We ran r²SCAN + transition-state theory with r²SCAN vibrations on titanium disilicide (Fddd) (stoichiometric crystal, with a the shortest axis and c the longest) (remark: this method missed its lab check on diffusion in compounds; leaves out a mechanism that could be faster; a lower path may exist) and found that its prefactor of the net-transport (not tracer) diffusivity of whole formula units (along a) is 7 cm²/s.